DFT results

transition-state theory on optB88-vdW//r2SCAN+rVV10 predicts that the reaction O-H* + Si(nPr)(OMe)3 → O-Si(nPr)(OMe)2* + MeOH (Si(nPr)(OMe)3 = trimethoxy(propyl)silane) on amorphous HfO₂ surface with an OH density of 6.7 nm⁻² (surface cell area 1.19 nm², p = 10 Pa) (remark: r2SCAN+rVV10 missed its lab check on sticking probabilities; one patch of a glass that a learned potential made; other bonds change too) has a base-10 logarithm of the reverse rate coefficient in s⁻¹ at 250 °C of 3.9.

transition-state theory on rev-vdW-DF2//r2SCAN+rVV10 predicts that the reaction nPrCOOH → C4H7O2* + H* (by O-H scission, with the H going to the surface's N; nPrCOOH = butanoic acid) on TiN(100) (clean surface) (surface cell area 1.16 nm², p = 10 Pa) (remark: this method missed its lab check on sticking probabilities; the saddle may be that of another motion) has a base-10 logarithm of the reverse rate coefficient in s⁻¹ at 250 °C of 8.9 and a log10 of the forward turnover frequency in s⁻¹ at 250 °C, neglecting the reverse reaction of 4.4.

transition-state theory on r2SCAN+rVV10 predicts that the reaction Ta(NMe2)5 → Ta(NMe2)4* + NMe2* (Ta(NMe2)5 = pentakis(dimethylamido)tantalum) at a full inhibitor layer of (dimethylamino)trimethylsilane (bound by SiMe3(NMe2) → SiC5H14N* + ½ H2; 2.0 per nm²) on bare W(110) (1.48 nm² cell, gas at 10 Pa) (remark: not checked against measurements; a product has no bond to the surface, and might desorb; the inhibitors move aside, over an unknown barrier; with estimated vibrations) has a base-10 logarithm of the reverse rate coefficient in s⁻¹ at 250 °C of -2.7.

transition-state theory on ωB97M-V//r2SCAN+rVV10 gives the reaction O-H* + Ru(C6H6)(chd) → O-Ru(C6H6)(chd·H)* (Ru(C6H6)(chd) = (benzene)(1,3-cyclohexadiene)ruthenium) on amorphous Al₂O₃ surface with an OH density of 7.2 nm⁻² (surface cell area 1.11 nm², p = 10 Pa) (remark: r2SCAN+rVV10 missed its lab check on sticking probabilities; a lower path may exist; one patch of a glass that a learned potential made; other bonds change too; the slab has a lower form) a base-10 logarithm of the reverse rate coefficient in s⁻¹ at 250 °C of 5.9.

transition-state theory on ωB97M-V//r2SCAN+rVV10 gives the reaction [C4H9O3P]H* + Hf(NMe2)4 → [C4H9O3P]Hf(NMe2)3* + HNMe2 (Hf(NMe2)4 = tetrakis(dimethylamido)hafnium) at a full inhibitor layer of butylphosphonic acid (bound by BuPO3H2 + OH* → PC4H10O3* + H2O; 3.4 per nm²) on amorphous SiO₂ surface with an OH density of 4.1 nm⁻² (surface cell area 1.45 nm², p = 10 Pa) (remark: not checked against measurements; a chelated product may be lower; from a constrained structure, not a true saddle; one patch of a glass that a learned potential made; the slab has a lower form; the top may be a constrained point on the way into the layer; with estimated vibrations) a base-10 logarithm of the reverse rate coefficient in s⁻¹ at 250 °C of -8.6.

transition-state theory on rev-vdW-DF2//r2SCAN+rVV10 predicts that the reaction Ru(dmbd)(CO)3 → C9H9O3Ru* + H* (by C-H scission; Ru(dmbd)(CO)3 = tricarbonyl(2,3-dimethylbutadiene)ruthenium) at a full inhibitor layer of aniline (bound by aniline → C6H6N* + ½ H2; 1.9 per nm²) on clean (0001) surface of ruthenium (surface cell area 1.57 nm², p = 10 Pa) (remark: not checked against measurements; an unconfirmed saddle; other bonds change too; with estimated vibrations) has a base-10 logarithm of the reverse rate coefficient in s⁻¹ at 250 °C of 8.2 and a decadic logarithm of the reaction probability per incident molecule at 250 °C of 0.0.

transition-state theory on optB88-vdW//r2SCAN+rVV10 gives the reaction C4H7O* + H2 → butanal + H* at a full inhibitor layer of butanal (bound by butanal → C4H7O* + ½ H2; 5.9 per nm²) on clean (110) surface of molybdenum (surface cell area 1.54 nm², p = 10 Pa) (remark: r2SCAN+rVV10 missed its lab check on layers' densities and losses; a lower path may exist; the reference surface relaxed to a lower form; the saddle may be that of another motion) a base-10 logarithm of the reverse rate coefficient in s⁻¹ at 250 °C of 0.2 and a decadic logarithm of the reaction probability per incident molecule at 250 °C of -9.8.